formula, symmetry, system, method, remark, "relaxed ΔW_sep per B atom (bulk-to-surface E_seg, negative if embrittling) [eV]", relative change in relaxed W_sep vs. the pure crystal [%], energy per unit cross-sectional area to cleave into two relaxed surfaces [J m-2]
iridium (Ir), "Fm-3m, No. 225", "(111) cleavage with B occupying interstitial sites on the fracture plane, B coverage 3.91 atoms nm⁻² or 1 per 4 primitive 1×1 cells, no net cell charge, cleavage through a 2.22 Å interlayer gap", PBEsol on rescaled r2SCAN geometries, not checked against measurements, -1.20, -14.2, 4.57